First-principles data

r2SCAN predicts that tetragonal Ni$_3$Li$_2$P$_3$ [P4/nmm] has a net spin moment of 0.00 μB per atom.
r2SCAN predicts that cubic SnAlTh$_2$ [Fm-3m] has a net spin moment of 0.33 μB per atom.
r2SCAN predicts that orthorhombic CaO$_6$ [Pmm2] has a net spin moment of 0.00 μB per atom.
PBE gives marcasite FeS$_2$ [Pnnm] a net spin moment of 0.00 μB per atom.